DFT results

Co2WB4 (space group Immm) by r²SCAN -> absorptive part of the interband relative permittivity at 0.5 eV 29, absorptive part of the interband relative permittivity at 0.75 eV 35, absorptive part of the interband relative permittivity at 1 eV 35, absorptive part of the interband relative permittivity at 1.25 eV 31, absorptive part of the interband relative permittivity at 1.5 eV 32, absorptive part of the interband relative permittivity at 2 eV 26
Ga2AgSr5 (space group I4/mcm) by r²SCAN -> absorptive part of the interband relative permittivity at 3 eV 2.7, absorptive part of the interband relative permittivity at 5 eV 4.6